Ca2Cu5N3 (P4/mmm) by r2SCAN -> heat of formation -0.3 eV/atom
PrCoCH (P42/mmc, #131) by r2SCAN -> heat of formation -0.2 eV/atom
MgZr2CN2 (P-3m1, #164) by r2SCAN -> heat of formation -1.4 eV/atom
PbGe2O6 (P21212, #18) by r2SCAN -> heat of formation -1.5 eV/atom